DFT results

NiCu10Al3 [P3m1] | PET-OMat-S (machine-learned potential) | softest optical mode frequency at q = 0 (negative if unstable): 30.10 cm-1
Sr2HfSe4 [P21/m] | r²SCAN | enthalpy of formation: -1.9 eV per atom